Calculated properties

When the aqueous conversion of [TeO2(OH)4]²⁻ (octahedral, singlet) to [TeO4]²⁻ (tetrahedral, singlet) (balanced with H2O(l)) is calculated with r2SCAN-D4/SMD//B3LYP-D4 with no outer waters (remark: not checked against measurements), the ΔG° at 25 °C is -2.2 kJ/mol. When the aqueous conversion of [Ta(C6H4O2)2(OH)(H2O)2] (pentagonal bipyramidal, singlet, ligand bound by 4 phenolic O) to [Ta(C6H4O2)2(OH)(H2O)] (octahedral, singlet, ligand bound by 4 phenolic O) (balanced by liquid water; ligand, in any protonation state: catecholate) is calculated with ωB97M-V/SMD//B3LYP-D4 with 12 explicit outer waters and a learned potential's vibrations (remark: not checked against measurements; unsure by about 10 kJ/mol), the ΔG° at 25 °C is 6.0 kJ/mol.